At the PBEsol on HSE06 geometries level, the point defect Ni_Ga in GaN (charge -1, spin 1, about C1 symmetry, nucleus: Ga with 4 N at 1.91 to 1.96 Å, 3.13 Å from the atom with the most spin) (remark: the isotropic part lacks core polarization) shows an isotropic ⁶⁹Ga hyperfine coupling a of 11.9 MHz and an axial ⁶⁹Ga hyperfine coupling b (A∥ = a + 2b) of 1.26 MHz.